Calculated properties

In2GaAlO6 [P-6m2, No. 187], neutral interstitial O, 30-atom simulation cell, with respect to the elemental phases by PBE+D3(BJ) (remark: doubtful: it includes the strain energy of another functional's geometry) → defect formation energy 1.92 eV
Cd6SSe5 [Cm, No. 8], neutral Se vacancy defect (site 2 of 5), 24-atom simulation cell, with respect to the elemental phases by r2SCAN+D3(BJ) (remark: doubtful: it includes the strain energy of another functional's geometry) → defect formation energy 3.37 eV
Co2Ni3Si10 [C2/m, No. 12], neutral Co vacancy defect, 45-atom simulation cell, with respect to the elemental phases by LDA (remark: doubtful: it includes the strain energy of another functional's geometry) → defect formation energy 3.18 eV
AlIn3Ga2Te4S4 [Pm, No. 6], neutral Te vacancy defect (next to 2 Al, 1 Ga and 1 In), 28-atom simulation cell, with respect to the elemental phases by r2SCAN → defect formation energy 0.67 eV
HfSnO4 [Cmmm, No. 65], neutral antisite Sn on the Hf sublattice, biaxially strained by -0.75% in the (001) plane (tetragonal {001}), cell of 24 atoms, relative to the elemental phases by r2SCAN (remark: doubtful: it includes the strain energy of another functional's geometry) → defect formation energy 5.92 eV
PbWO4 [C2/c], neutral W vacancy, 24-atom cell, from the pure elements by PBE (remark: doubtful: it includes the strain energy of another functional's geometry) → defect formation energy 14.08 eV
TiNb2AlC2 [P3m1, No. 156], neutral Al vacancy defect (next to 6 Al, 3 Nb and 3 Ti), 48-atom simulation cell, with respect to the elemental phases by PET-MAD-S 1.6 (machine-learned potential) → defect formation energy 3.07 eV
Hg4ZnTe5 [Cm, No. 8], neutral Hg vacancy defect (site 4 of 4), 30-atom simulation cell, with respect to the elemental phases by PBEsol (remark: doubtful: it includes the strain energy of another functional's geometry) → defect formation energy 1.80 eV
ZnTe [F-43m], neutral Te vacancy, 32-atom cell, Zn-rich by PBE → defect formation energy 2.03 eV
B2NP [P3m1, No. 156], neutral P vacancy defect, 36-atom simulation cell, with respect to the elemental phases by PBE (remark: doubtful: it includes the strain energy of another functional's geometry) → defect formation energy 2.65 eV
ZrMoSe2Te2 [Pm, No. 6], neutral Mo vacancy defect, 24-atom simulation cell, with respect to the elemental phases by r2SCAN+rVV10 → defect formation energy 3.32 eV
ZrTi2N3 [P-3m1, No. 164], neutral H interstitial defect, 24-atom simulation cell, with respect to the elemental phases by optB88-vdW (remark: doubtful: it includes the strain energy of another functional's geometry) → defect formation energy 1.85 eV
TaW2N3 [P-6m2], neutral W vacancy, 24-atom cell, from the pure elements by LDA (remark: doubtful: it includes the strain energy of another functional's geometry) → defect formation energy -0.79 eV
zirconium nitride [P6_3/mmc, No. 194], neutral N vacancy defect, in-plane strain: +1.5% biaxial, plane: (0001), cell size: 36 atoms, μ_Zr at the Zr-rich limit by rSCAN (remark: doubtful: it includes the strain energy of another functional's geometry) → defect formation energy -0.27 eV
germanium carbide [P3m1, No. 156], neutral C vacancy defect (site 3 of 5), 30-atom host supercell, C-rich regime by r2SCAN (remark: doubtful: it includes the strain energy of another functional's geometry) → defect formation energy 3.18 eV
Rb2CaZnF6 [P4/mmm, No. 123], neutral Rb vacancy defect, 30-atom simulation cell, with respect to the elemental phases by SevenNet-l3i5+D3(BJ) (machine-learned potential) → defect formation energy 5.86 eV
C15 TaV2 [Fd-3m, No. 227], neutral vanadium vacancy defect, 24-atom host supercell, V-rich regime by LAK (remark: doubtful: it includes the strain energy of another functional's geometry) → defect formation energy 2.56 eV
Al2PAs [Cm], neutral P vacancy (site 3 of 3), 36-atom cell, from the pure elements by PBE (remark: doubtful) → defect formation energy 4.04 eV
rutile titanium dioxide, neutral C interstitial defect, 24-atom host supercell, O-rich regime by LAK (remark: doubtful: it includes the strain energy of another functional's geometry) → defect formation energy 6.53 eV
Co2PtNi3Si6 [Pm], neutral Ni vacancy (site 2 of 3), 24-atom cell, from the pure elements by r2SCAN (remark: doubtful: it includes the strain energy of another functional's geometry) → defect formation energy 1.89 eV
GaAl4P5 [Cm], neutral P-on-Al antisite (site 2 of 4), 30-atom cell, from the pure elements by LDA (remark: doubtful: it includes the strain energy of another functional's geometry) → defect formation energy 2.97 eV
bixbyite In2O3 [Ia-3], neutral In vacancy (site 2 of 2), 40-atom cell, In-rich by PBEsol (remark: doubtful: it includes the strain energy of another functional's geometry) → defect formation energy 9.02 eV
Se5S [C2, No. 5], neutral antisite Se on the S sublattice, 36-atom host supercell, Se-rich regime by PET-OMat-S+D3(BJ) (machine-learned potential) → defect formation energy 0.02 eV
211 MAX phase Zr2AlC, neutral interstitial Al, 32-atom simulation cell, with respect to the elemental phases by LDA → defect formation energy -1.05 eV
SrCaSi [Pnma, No. 62], neutral Sr vacancy defect, 24-atom simulation cell, with respect to the elemental phases by r2SCAN → defect formation energy 2.94 eV
GaAl5P6 [P3m1, No. 156], neutral Al vacancy defect (site 3 of 5), 36-atom simulation cell, with respect to the elemental phases by PBE+D3 (remark: doubtful: it includes the strain energy of another functional's geometry) → defect formation energy 5.14 eV
millerite (nickel(II) sulfide) [R3m, No. 160], neutral S vacancy defect, 30-atom host supercell, Ni-rich regime by SevenNet-l3i5 (machine-learned potential) → defect formation energy 0.36 eV
TiZrN2 [P4/mmm, No. 123], neutral Ti vacancy defect, 32-atom simulation cell, with respect to the elemental phases by PBEsol → defect formation energy 3.15 eV
silicon [R-3m, No. 166], neutral O interstitial defect, (111) biaxial strain ε = -2%, 32-atom cell, relative to the pure elements by SevenNet-0 (machine-learned potential) → defect formation energy -2.49 eV
FePtSi4 [R-3m, No. 166], neutral Pt vacancy defect, 24-atom simulation cell, with respect to the elemental phases by PBEsol → defect formation energy 3.51 eV
cuprite cuprous oxide, neutral Cu vacancy defect, 24-atom host supercell, O-rich regime by PBE+D3(BJ) (remark: doubtful: it includes the strain energy of another functional's geometry) → defect formation energy -0.18 eV
GaAl3O6 [R3], neutral Al vacancy (site 1 of 3), 40-atom cell, from the pure elements by PBEsol (remark: doubtful) → defect formation energy 12.23 eV